DFT-HSE06 predicts that a neutral Ca vacancy in CaLaAgSe3 (P21/m) (24-atom cell, from the pure elements) (remark: doubtful: it includes the strain energy of another functional's geometry) has a defect formation energy of 6.3 eV.
DFT (LDA) gives a two-dimensional (2D) nanosheet of monoclinic ordered ZrSe1.5Te0.5 (Cc, monoclinic) (1 layer) an electron affinity of 5.3 eV.
AM05 gives hexagonal Zr3Ti3GaBiSb (P-6, hexagonal) a calculated band gap of 0.0 eV.
DFT-r2SCAN gives rhombohedral Zn7S6Se (R3m, rhombohedral) a lattice constant a of 3.836 Å and a lattice constant c of 65.98 Å.
PET-OMat-S (machine-learned potential) predicts that tetragonal Y3Lu3Ru4Ni2 (I4/mmm, tetragonal) has a bulk modulus of 105 GPa.
optB88-vdW gives scandium-site lutetium (site 1 of 3) in monoclinic Sc5SiS5 (C2/m, monoclinic) (1 in 20) (remark: doubtful: it includes the strain energy of another functional's geometry) a substitution energy of 0.0 eV.
DFT-r2SCAN predicts that a neutral vacant iron site (site 2 of 4) in cubic MnFe15 (Pm-3m, cubic) (32-atom cell) has a mean outward shift of the defect site's first shell of neighbours of -0.148 Å and a largest shift of a host atom of 0.148 Å.
DFT-PBEsol gives a (10-10) slab of hexagonal YCuZn (P-62m, hexagonal) (6.1 Å film) a density of states within about 0.2 eV of the Fermi level of 0.977 states/eV per atom.